First-principles data

When Zn2SSe (space group P63mc) is calculated with DFT-PBEsol (remark: without LO-TO splitting), the ω_max(Γ) is 329 cm^-1.

When PtPdTi₂Ge₄ (space group Pm) is calculated with PET-OMat-S (machine-learned potential) (remark: without LO-TO splitting), the ω_max(Γ) is 273 cm^-1.

When 2H-WTe₂ is calculated with r2SCAN+rVV10 (remark: without LO-TO splitting), the ω_max(Γ) is 246 cm^-1.

We ran PET-OMat-S (machine-learned potential) on ordered BaZr₀.₅Ti₀.₅S₃ (space group P3̄m1) (remark: without LO-TO splitting) and found that its ω_max(Γ) is 378 cm^-1.